With DFT (r2SCAN), we obtain for Mg3Ga8As10 [P3m1] a shear modulus of 39 GPa and a Young's modulus of 98 GPa.
With r²SCAN+rVV10, we obtain for hexagonal tricopper antimonide [P6_3/mmc, no. 194] a net magnetic moment of 0.00 μB per atom.